SnSi3 in P-3m1, +4.5% uniaxial strain along [0001] by MS0 => strain energy per atom 23.73 meV atom⁻¹, uniaxial normal stress (compression negative) 7.462 GPa